formula, method, breaking Al-C bond distance at the TS [angstrom], length of the forming C-Zr bond in the transition state [angstrom], modulus of the imaginary harmonic frequency of the transition structure on a rigid slab [cm-1], net charge on the adsorbate at the saddle point (Bader partitioning) [e], zero-point energy correction to the forward activation energy [eV]
reaction Al(CH3CH(CH2)CH3)3Cl* + ZrCl3* → Al(CH3CH(CH2)CH3)2Cl* + Zr(CH3CH(CH2)CH3)Cl3* on Al-terminated D023-ZrAl3(110), rev-vdW-DF2, 2.76, 2.42, 45, -1.42, 0.03